First-principles data

1. gallium zinc oxide (amorphous, 2 Ga per 1 Zn), O atom (bonded to 3 Ga; 3.51 Å from the defect) at an O vacancy (charge 0; the missing O was bonded to 2 Ga and 1 Zn; nearest metals Ga at 1.4 Å, Ga at 1.7 Å, Zn at 2.3 Å, Ga at 3.1 Å and Ga at 3.1 Å): r2SCAN meta-GGA (remark: not checked against measurements; a learned potential made the glass; with the core hole its sign may differ) initial-state O 1s binding-energy shift (relative to its element's mean in the defect-free film) 0.62 eV, initial-state O 1s binding-energy shift (relative to the same atom without the defect) 0.04 eV
2. amorphous In-Zn oxide (In:Zn = 1:2), O atom (bonded to 1 In and 3 Zn; 3.65 Å from the defect) at an O vacancy (charge 0; the missing O was bonded to 5 Zn; nearest metals Zn at 1.7 Å, Zn at 1.8 Å, Zn at 2.0 Å, Zn at 2.1 Å and Zn at 2.5 Å): r2SCAN meta-GGA (remark: not checked against measurements; a learned potential made the glass; it may ionize in a larger cell; with the core hole its sign may differ) initial-state O 1s binding-energy shift (relative to its element's mean in the defect-free film) -0.33 eV, initial-state O 1s binding-energy shift (relative to the same atom without the defect) -0.25 eV
3. amorphous In-Ga-Zn oxide (In:Ga:Zn = 1:1:2), O atom (bonded to 1 In, 1 Ga and 2 Zn; 2.50 Å from the defect) at interstitial H (charge -1; as H on metal; nearest metals Ga at 1.7 Å, Zn at 2.2 Å, In at 2.2 Å, Zn at 2.8 Å and In at 3.1 Å): r2SCAN meta-GGA (remark: not checked against measurements; a learned potential made the glass; usually not the lowest form at this charge; without the cell's charged background, about 0.2 eV higher per unit of positive charge; with the core hole its sign may differ) initial-state O 1s binding-energy shift (relative to its element's mean in the defect-free film) 0.08 eV, initial-state O 1s binding-energy shift (relative to the same atom without the defect) -0.36 eV
4. gallium zinc oxide (amorphous, 1 Ga per 2 Zn), O atom (bonded to 5 Zn; to 4 Zn without the defect; 3.34 Å from the defect) at interstitial H (charge -1; as a hydroxyl; nearest metals Zn at 2.4 Å, Zn at 2.6 Å, Zn at 2.6 Å, Zn at 2.6 Å and Zn at 2.7 Å): r2SCAN meta-GGA (remark: not checked against measurements; a learned potential made the glass; metals trap two of the electrons, and in HSE06 such forms are almost never as stable as charge +1; includes a lasting rearrangement of the glass; without the cell's charged background, about 0.2 eV higher per unit of positive charge; with the core hole its sign may differ) initial-state O 1s binding-energy shift (relative to its element's mean in the defect-free film) -0.16 eV, initial-state O 1s binding-energy shift (relative to the same atom without the defect) -0.16 eV
5. non-crystalline In2O3, O atom (neighbours In at 2.07 Å (which has 4 O), In at 2.11 Å (5 O), In at 2.14 Å (5 O); 2.1 Å from the defect) at an O vacancy (charge +2; the missing O was bonded to 4 In; nearest metals In at 2.2 Å, In at 2.6 Å, In at 2.7 Å, In at 2.8 Å and In at 3.6 Å): r2SCAN meta-GGA (remark: not checked against measurements; a learned potential made the glass; includes a lasting rearrangement of the glass; without the cell's charged background, about 0.2 eV higher per unit of positive charge; with the core hole its sign may differ) initial-state O 1s binding-energy shift (relative to its element's mean in the defect-free film) 0.56 eV, initial-state O 1s binding-energy shift (relative to the same atom without the defect) 0.74 eV
6. indium gallium oxide (amorphous, 1 In per 5 Ga), O atom (bonded to 1 In and 2 Ga; 2.60 Å from the defect) at an O vacancy holding one H (charge -1; as H on metal; the missing O was bonded to 1 In and 2 Ga; nearest metals Ga at 1.7 Å, In at 1.8 Å, Ga at 2.2 Å, Ga at 3.2 Å and Ga at 3.3 Å): r2SCAN meta-GGA (remark: not checked against measurements; a learned potential made the glass; metals trap two of the electrons, and in HSE06 such forms are almost never as stable as charge +1; without the cell's charged background, about 0.2 eV higher per unit of positive charge; with the core hole its sign may differ) initial-state O 1s binding-energy shift (relative to its element's mean in the defect-free film) 0.12 eV, initial-state O 1s binding-energy shift (relative to the same atom without the defect) -0.09 eV
7. indium zinc oxide (amorphous, 5 In per 1 Zn), O atom (bonded to 3 In and 1 Zn; 2.98 Å from the defect) at an O vacancy with one H 2.8 Å away (charge -1; as H on metal; the missing O was bonded to 2 In and 1 Zn; the metals nearest to the vacant site are In at 1.8 Å, Zn at 1.9 Å, In at 2.5 Å, Zn at 2.7 Å and In at 3.6 Å): r2SCAN meta-GGA (remark: not checked against measurements; a learned potential made the glass; it may ionize in a larger cell; metals trap two of the electrons, and in HSE06 such forms are almost never as stable as charge +1; without the cell's charged background, about 0.2 eV higher per unit of positive charge; with the core hole its sign may differ) initial-state O 1s binding-energy shift (relative to its element's mean in the defect-free film) -0.14 eV, initial-state O 1s binding-energy shift (relative to the same atom without the defect) 0.33 eV
8. amorphous In-Ga oxide (In:Ga = 2:1), O atom (bonded to 1 In and 3 Ga; 2.90 Å from the defect) at an O vacancy holding one H (charge +1; as H on metal; the missing O was bonded to 2 In and 2 Ga; nearest metals Ga at 1.8 Å, In at 2.2 Å, Ga at 2.3 Å, In at 2.4 Å and Ga at 3.4 Å): r2SCAN meta-GGA (remark: not checked against measurements; a learned potential made the glass; the structure isn't a minimum in HSE06; without the cell's charged background, about 0.2 eV higher per unit of positive charge; with the core hole its sign may differ) initial-state O 1s binding-energy shift (relative to its element's mean in the defect-free film) 0.05 eV, initial-state O 1s binding-energy shift (relative to the same atom without the defect) 0.05 eV
9. amorphous Ga-Zn oxide (Ga:Zn = 5:1), O atom (bonded to 2 Ga and 1 Zn; 3.76 Å from the defect) at interstitial H (charge +1; as a hydroxyl; nearest metals Ga at 2.4 Å, Ga at 2.4 Å, Ga at 2.8 Å, Zn at 2.9 Å and Ga at 3.0 Å): r2SCAN meta-GGA (remark: not checked against measurements; a learned potential made the glass; without the cell's charged background, about 0.2 eV higher per unit of positive charge; with the core hole its sign may differ) initial-state O 1s binding-energy shift (relative to its element's mean in the defect-free film) 0.28 eV, initial-state O 1s binding-energy shift (relative to the same atom without the defect) -0.02 eV
10. In-Ga-Zn oxide (amorphous, 2:3:1 metal atomic ratio), O atom (bonded to 3 Ga; to 1 In and 3 Ga without the defect; 2.73 Å from the defect) at an O vacancy holding two H (charge +2; as one H on metal and a hydroxyl; the missing O was bonded to 1 In and 2 Ga; nearest metals Ga at 1.8 Å, In at 2.2 Å, Ga at 2.5 Å, Ga at 3.4 Å and Ga at 3.8 Å): r2SCAN meta-GGA (remark: not checked against measurements; a learned potential made the glass; without the cell's charged background, about 0.2 eV higher per unit of positive charge; with the core hole its sign may differ) initial-state O 1s binding-energy shift (relative to its element's mean in the defect-free film) 0.05 eV, initial-state O 1s binding-energy shift (relative to the same atom without the defect) 0.15 eV
11. amorphous In-Ga-Zn oxide (In:Ga:Zn = 5:1:6), O atom (bonded to 2 In and 2 Zn; 3.63 Å from the defect) at an O vacancy with one H 3.3 Å away (charge -1; as H on metal; the missing O was bonded to 2 In and 2 Zn; the metals nearest to the vacant site are In at 1.6 Å, Zn at 1.8 Å, Zn at 2.0 Å, Zn at 2.3 Å and Zn at 3.6 Å): r2SCAN meta-GGA (remark: not checked against measurements; a learned potential made the glass; it may ionize in a larger cell; metals trap two of the electrons, and in HSE06 such forms are almost never as stable as charge +1; without the cell's charged background, about 0.2 eV higher per unit of positive charge; with the core hole its sign may differ) initial-state O 1s binding-energy shift (relative to its element's mean in the defect-free film) -0.17 eV, initial-state O 1s binding-energy shift (relative to the same atom without the defect) -0.13 eV
12. In-Ga-Zn oxide (amorphous, 3:1:1 metal atomic ratio), O atom (bonded to 1 In, 1 Ga and 1 Zn; 2.87 Å from the defect) at an O vacancy holding one H (charge +1; as H on metal; the missing O was bonded to 3 In; nearest metals In at 2.0 Å, In at 2.1 Å, In at 2.3 Å, Zn at 2.8 Å and Ga at 3.3 Å): r2SCAN meta-GGA (remark: not checked against measurements; a learned potential made the glass; includes a lasting rearrangement of the glass; without the cell's charged background, about 0.2 eV higher per unit of positive charge; with the core hole its sign may differ) initial-state O 1s binding-energy shift (relative to its element's mean in the defect-free film) 0.01 eV, initial-state O 1s binding-energy shift (relative to the same atom without the defect) 0.09 eV
13. indium zinc oxide (amorphous, 1 In per 1 Zn), O atom (bonded to 4 In; 3.00 Å from the defect) at interstitial H (charge +1; as a hydroxyl; nearest metals In at 2.6 Å, Zn at 2.6 Å, In at 2.6 Å, In at 2.7 Å and In at 3.2 Å): r2SCAN meta-GGA (remark: not checked against measurements; a learned potential made the glass; without the cell's charged background, about 0.2 eV higher per unit of positive charge; with the core hole its sign may differ) initial-state O 1s binding-energy shift (relative to its element's mean in the defect-free film) 0.30 eV, initial-state O 1s binding-energy shift (relative to the same atom without the defect) 0.04 eV
14. In-Ga-Zn oxide (amorphous, 1:4:1 metal atomic ratio), O atom (bonded to 3 Ga; 2.53 Å from the defect) at interstitial H (charge +1; as a hydroxyl; nearest metals Ga at 2.5 Å, Ga at 2.5 Å, Ga at 2.8 Å, Ga at 2.8 Å and In at 3.0 Å): r2SCAN meta-GGA (remark: not checked against measurements; a learned potential made the glass; without the cell's charged background, about 0.2 eV higher per unit of positive charge; with the core hole its sign may differ) initial-state O 1s binding-energy shift (relative to its element's mean in the defect-free film) 0.17 eV, initial-state O 1s binding-energy shift (relative to the same atom without the defect) 0.23 eV
15. indium gallium oxide (amorphous, 1 In per 2 Ga), O atom (bonded to 1 In and 2 Ga; 3.85 Å from the defect) at interstitial H (charge +1; as a hydroxyl; nearest metals Ga at 2.6 Å, Ga at 2.6 Å, Ga at 2.7 Å, Ga at 3.1 Å and In at 3.3 Å): r2SCAN meta-GGA (remark: not checked against measurements; a learned potential made the glass; includes a lasting rearrangement of the glass; without the cell's charged background, about 0.2 eV higher per unit of positive charge; with the core hole its sign may differ) initial-state O 1s binding-energy shift (relative to its element's mean in the defect-free film) -0.08 eV, initial-state O 1s binding-energy shift (relative to the same atom without the defect) 0.25 eV
16. In-Ga-Zn oxide (amorphous, 2:1:3 metal atomic ratio), O atom (bonded to 2 In and 2 Zn; 3.28 Å from the defect) at an O vacancy holding two H (charge +2; as one H on metal and a hydroxyl; the missing O was bonded to 3 In and 1 Zn; nearest metals In at 2.1 Å, In at 2.1 Å, Zn at 2.5 Å, In at 2.6 Å and Zn at 3.2 Å): r2SCAN meta-GGA (remark: not checked against measurements; a learned potential made the glass; without the cell's charged background, about 0.2 eV higher per unit of positive charge; with the core hole its sign may differ) initial-state O 1s binding-energy shift (relative to its element's mean in the defect-free film) 0.05 eV, initial-state O 1s binding-energy shift (relative to the same atom without the defect) 0.06 eV